DFT results

crystal & symmetry & system & method & average outward displacement of the defect's nearest neighbors [Å] & displacement d$_{max}$ of the most displaced host atom [Å] \\
\hline
ordered In$_{0.5}$Ga$_{0.25}$Al$_{0.25}$Te & I$\bar{4}$2m, no. 121 & Te$_\text{Ga}^{×}$ defect, 32-atom supercell & DFT (PBEsol) & 0.287 & 0.325 \\
MgCu3Zn9 & P-1 & neutral Zn vacancy (14-fold site), 26-atom cell & r2SCAN meta-GGA & -0.029 & 0.193 \\